DFT results

HSE06 on r2SCAN geometries run on amorphous InGaZnO4 of low density (5.24 g/cm³), O atom (bonded to 1 In and 3 Zn at 2.05 to 2.09 Å), defect-free, quenched sample 4 (remark: such values missed their lab check; a learned potential made the glass; the sign means little, as η is near 1) finished: quadrupole coupling C_Q of ¹⁷O = -3.05 MHz